Computed values

According to r²SCAN, an In atom (bonded to 5 O; 3.91 Å from the defect) at interstitial H (charge -1; as H on metal; nearest metals Zn at 1.8 Å, In at 1.9 Å, In at 2.8 Å, Ga at 2.8 Å and In at 3.1 Å) in amorphous InGaZnO4 with a low mass density of 5.24 g cm⁻³ (remark: such values missed their lab check, which had only other elements; a learned potential made the glass; usually not the lowest form at this charge) has a QCC C_Q for In-115 of 259 MHz and a η (EFG) of 0.28.